CaCu3Ge4O12 [Im-3] / PBEsol+DMFT at 600 K, paramagnetic / largest instantaneous local moment along one axis by DMFT: 0.94 μB / paramagnet's largest lasting local moment along one axis by DMFT: 0.90 μB
monoclinic BaV4O9 [P2/c, No. 13] / r2SCAN+DMFT at 600 K, paramagnetic / largest instantaneous local moment along one axis by DMFT: 1.60 μB / paramagnet's largest lasting local moment along one axis by DMFT: 0.97 μB
monoclinic Bi4Ti3O12 [Cc, No. 9] / PBEsol+DMFT at 600 K, paramagnetic / largest instantaneous local moment along one axis by DMFT: 1.19 μB / paramagnet's largest lasting local moment along one axis by DMFT: 0.04 μB
tetragonal Ca8Zn3CoSi8O28 [P-4, No. 81] / PBEsol+DMFT at 600 K, paramagnetic / largest instantaneous local moment along one axis by DMFT: 2.89 μB / paramagnet's largest lasting local moment along one axis by DMFT: 2.86 μB / gap of the paramagnet by DMFT: 3.39 eV
orthorhombic CdVO3 [Pnma, No. 62] / PBEsol+DMFT at 600 K, paramagnetic / largest instantaneous local moment along one axis by DMFT: 1.58 μB / paramagnet's largest lasting local moment along one axis by DMFT: 1.00 μB / gap of the paramagnet by DMFT: 0.9 eV
tetragonal CrTiSbO6 [P42nm, No. 102] / PBEsol+DMFT at 600 K, paramagnetic / largest instantaneous local moment along one axis by DMFT: 3.08 μB / paramagnet's largest lasting local moment along one axis by DMFT: 2.94 μB / gap of the paramagnet by DMFT: 2.01 eV
monoclinic Ca2ScRuO6 [P21/c, No. 14] / r2SCAN+DMFT at 600 K, paramagnetic / largest instantaneous local moment along one axis by DMFT: 2.68 μB / paramagnet's largest lasting local moment along one axis by DMFT: 2.37 μB
Mn2GeS4 [Pnma] / r2SCAN+DMFT at 600 K, paramagnetic / largest instantaneous local moment along one axis by DMFT: 4.79 μB / paramagnet's largest lasting local moment along one axis by DMFT: 4.77 μB / gap of the paramagnet by DMFT: 1.65 eV